Computed values

Mo₂Sn₂Se₅S₃ (Pm)
functional: r2SCAN+rVV10
density of states within about 0.4 eV of the Fermi energy: 0.358 states/eV per atom
alloy formation enthalpy from the Pmmn parent compounds MoSnS₄ and MoSnSe₄: -1.389 meV per atom

NbPd₃Zn₂ intermetallic (P4/mmm), Ti-for-Nb substitution, substituted fraction x = 1/4
functional: r2SCAN+SOC
density of states within about 0.4 eV of the Fermi energy: 0.412 states/eV per atom

4Hb-TaS2 (P63/mmc), Mg substituting for Ta (site 1 of 2), 1 in 12
functional: HSE06+D3(BJ)
density of states within about 0.4 eV of the Fermi energy: 0.357 states/eV per atom

Heusler DyPd₂In
functional: GGA-PBEsol
density of states within about 0.4 eV of the Fermi energy: 1.844 states/eV per atom
spin polarization near EF: -72.19 %
largest atomic spin magnetic moment: 4.688 μ_B

Ge₂Te₃, Al-for-Ge substitution (4-fold site) in a sheet, x_Al = 25%
functional: rSCAN
density of states within about 0.4 eV of the Fermi energy: 0.433 states/eV per atom

Sc6MnGa5 (Immm), Lu substituting for Sc (next to 6 Ga, 2 Mn and 6 Sc), 1 in 12
functional: GGA-PBEsol
remark: doubtful: it relaxed to a cell whose proportions differ from the given one's by over 8%
density of states within about 0.4 eV of the Fermi energy: 0.437 states/eV per atom

molybdenum aluminum nitride (MoAlN₂) (P3m1)
functional: HSE
density of states within about 0.4 eV of the Fermi energy: 0.508 states/eV per atom

Ti₃TaMo₈ intermetallic (Immm), Pb-for-Mo substitution (next to 9 Mo, 2 Ta and 3 Ti), substituted fraction x = 1/24
functional: r²SCAN
density of states within about 0.4 eV of the Fermi energy: 0.718 states/eV per atom

Mn5Si3-type Zr5Si3 (P63/mcm)
functional: HSE
density of states within about 0.4 eV of the Fermi energy: 0.348 states/eV per atom

Mo₃IrPtAl₃ intermetallic (R3), neutral Ir antisite on the Pt site, 32-site supercell
functional: GGA-PBEsol
density of states within about 0.4 eV of the Fermi energy: 0.806 states/eV per atom

NaIn₃ intermetallic (Pm3̄m), neutral In vacancy defect, 32-site supercell
functional: GGA-PBEsol
density of states within about 0.4 eV of the Fermi energy: 0.403 states/eV per atom

Ti3Mo4RuN8 (Cm), neutral Mo vacancy (site 2 of 4), 32-atom cell
functional: GGA-PBEsol
density of states within about 0.4 eV of the Fermi energy: 0.417 states/eV per atom

Sr2Ir4CuSb3 (P-4m2)
functional: r²SCAN
density of states within about 0.4 eV of the Fermi energy: 0.482 states/eV per atom

Sc₄Sb₂PS (P2/m), neutral S antisite on the P site, 32-site supercell
functional: GGA-PBEsol
density of states within about 0.4 eV of the Fermi energy: 0.409 states/eV per atom

YNiAu intermetallic (P2₁/c), Ag-for-Au substitution, substituted fraction x = 1/8
functional: r2SCAN+SOC
density of states within about 0.4 eV of the Fermi energy: 0.638 states/eV per atom

tantalum titanium carbide (TaTi₃C₄) (Cmmm)
functional: HISS
density of states within about 0.4 eV of the Fermi energy: 0.162 states/eV per atom